{"compound": "bixbyite scandium oxide", "system": "hydrogen at an interstitial site (H_i), charge +1, C1 symmetry, atom: the defect's H, with 1 O and 1 Sc as neighbours", "method": "DFT (r2SCAN)", "O–H–Sc bond angle [deg]": 79, "H···O distance to the nearest acceptor that the O–H bond points toward [Å]": 1.69, "R(O···O) to the nearest acceptor faced by the O–H group [Å]": 2.57, "angle at H between the donor O and the nearest acceptor (O) that the O-H group faces [deg]": 145}